First-principles data

AlCu11(10-10) (P-62m, no. 189), 11.4 Å film by r2SCAN+D3(BJ) → surface energy per unit area 2.40 J m-2
tetragonal NbKO3 by CAM-B3LYP → computed widest band gap in the vicinity of the Fermi level 5.962 eV, computed gap between the highest occupied and lowest unoccupied levels 5.962 eV
MnTiF6 (Fm-3m), neutral Mn vacancy, 32-atom cell by r²SCAN → net spin magnetic moment per cell 13 μB, largest atomic spin magnetic moment 3.822 μB
AlGa2As2Sb (Pm, no. 6), neutral Sb-on-As antisite defect (site 3 of 4), 24-atom cell by r²SCAN → average outward movement of the atoms coordinating the defect site 0.115 Å, maximum host-atom displacement 0.159 Å
RaLi2SiS4(100) (I-42m, no. 121), 9.9 Å film by r²SCAN → mean nearest-neighbour (NN) spacing 2.351 Å, vertical distance between the film's topmost and bottommost nuclei 9.187 Å, separation of the closest pair of atoms 2.107 Å
InRh2Ba(11-20) (R-3m, no. 166), 11.5 Å film by PET-OMat-S (machine-learned potential) → surface energy per unit area 0.87 J m-2
Al8Ti (I4/mmm, no. 139) by HSE → D(E) averaged from about 0.2 eV below to about 0.2 eV above E_F 0.418 states/eV per atom
AlCdLa3S7 (P6_3, no. 173), neutral S vacancy (site 3 of 3), 24-atom cell by DD-PBE0 → computed widest band gap in the vicinity of the Fermi level 2.018 eV, computed gap between the highest occupied and lowest unoccupied levels 2.018 eV
beta-Pt3Nb, substitutional Mn on the Pt site (site 1 of 4), 8.33% Mn by rev-vdW-DF2 → D(E) averaged from about 0.4 eV below to about 0.4 eV above E_F 0.576 states/eV per atom, degree of spin polarisation around E_F -14.68 %, net spin magnetic moment per cell 3.213 μB, largest atomic spin magnetic moment 3.236 μB
AgFeSc2(110) (P4/mmm, no. 123), 6.6 Å film by HISS+SOC (remark: doubtful) → work function 3.72 eV
Zn4STe3(100) (I-42m, no. 121), 14.7 Å film by r²SCAN → IP 4.86 eV
InZnPtBa(11-20) (R3m, no. 160), 9.0 Å film by vdW-DF3-opt2 → work function 3.40 eV